According to r²SCAN, a dilute La dopant in niobium subcarbide (Nb2C) in P-3m1 has a solution energy of La on the Nb site of 3.29 eV, an enthalpy of solution of La substituting for Nb at the solubility limit of 3.29 eV, a volume change per La atom substituting for Nb of 8.5 Å3 and a binding energy E_bind of the La–vacancy pair (La on the Nb sublattice) of 1.29 eV.